DFT results

With HSE06, we obtain for tetragonal YPd$_6$Zn [P4/mmm, #123] a density of states within about 0.2 eV of the Fermi level of 0.619 states/eV per atom.
With rVV10, we obtain for monoclinic VOCl (vanadium(III) oxychloride) [C2/m, #12] a density of states within about 0.2 eV of the Fermi level of 0.441 states/eV per atom and a spin polarisation near the Fermi level of 100 %.
Calculations on Co2NiAl [P4/mmm] (at 12 GPa) with r2SCAN yield a density of states within about 0.2 eV of the Fermi level of 0.625 states/eV per atom, a mean Fermi velocity of 2.635 10⁵ m/s, a spin polarisation near the Fermi level of -68.28 % and a largest spin moment on one atom of 1.623 μB.
With r2SCAN+SOC, we obtain for orthorhombic NbGa [Cmcm, #63] a density of states within about 0.2 eV of the Fermi level of 0.241 states/eV per atom.
With optB88-vdW, we obtain for cubic TiNbMoCu [F$\bar{4}$3m, #216] (+0.5% biaxial strain in the (001) plane) a density of states within about 0.2 eV of the Fermi level of 0.988 states/eV per atom, a mean Fermi velocity of 3.393 10⁵ m/s, an energy relative to the unstrained cell of 0.369 meV/atom and a mean in-plane stress, positive in tension of 0.765 GPa.
With LDA, we obtain for Sr2PdZnN [P4/mmm] a density of states within about 0.2 eV of the Fermi level of 0.341 states/eV per atom.
With HSE06, we obtain for CaY2SnN [P4/mmm] a density of states within about 0.2 eV of the Fermi level of 0.342 states/eV per atom.
With HSE06, we obtain for tetragonal LaNiGe$_2$Sn [I4mm, #107] (on the lattice of LaPtGe2Sn) a density of states within about 0.2 eV of the Fermi level of 0.224 states/eV per atom.
With HSE06, we obtain for trigonal Pd$_3$Si$_2$ [P$\bar{3}$m1, #164] a density of states within about 0.2 eV of the Fermi level of 0.412 states/eV per atom.
With rVV10, we obtain for monoclinic Ba$_4$AgAs [P2/m, #10] a density of states within about 0.2 eV of the Fermi level of 1.045 states/eV per atom.
Calculations on rhombohedral Lu$_2$AsBi [R$\bar{3}$m, #166] (+2.4% biaxial strain in the (0001) plane, other dimensions held) with PBEsol yield a density of states within about 0.2 eV of the Fermi level of 0.179 states/eV per atom, a mean Fermi velocity of 6.834 10⁵ m/s, an energy relative to the unstrained cell of 14.01 meV/atom and a mean in-plane stress, positive in tension of 3.539 GPa.
Calculations on Pt [Fm-3m] (+2% uniaxial strain along [001]) with SCAN yield a density of states within about 0.2 eV of the Fermi level of 1.609 states/eV per atom, a mean Fermi velocity of 4.698 10⁵ m/s, a Drude plasma energy (mean over directions) of 9.285 eV, a Drude plasma energy (in the basal plane) of 9.308 eV, a Drude plasma energy (along c) of 9.239 eV and a resistivity times mean free path, ρλ (mean over directions) of 3.541 10⁻¹⁶ Ω m². In the lab, unstrained Pt (Fm-3m) shows a plasma energy of 6.6 eV (300 K, infrared Drude fit). In the lab, unstrained Pt (fcc, Fm-3m) shows a plasma energy of 5.15 eV (optical).